{"compound": "KNaCr2F6", "space_group": "Pc", "method": "GGA-PBE", "magnetization M [μB per atom]": 0.8}